the reactant complex of the gas-phase ligand exchange Ti(N(CH3)2)3Cp + Zn(C2H5)2 → Ti(N(CH3)2)2(C2H5)Cp + Zn(N(CH3)2)(C2H5) (calculated as a singlet) was studied in ωB97X-D3(BJ), where its separation of the zinc and nitrogen atoms between which the reaction forms a bond equals 2.37 Å and its Mayer bond order (MBO) of the Zn–N bond created during the reaction equals 0.13.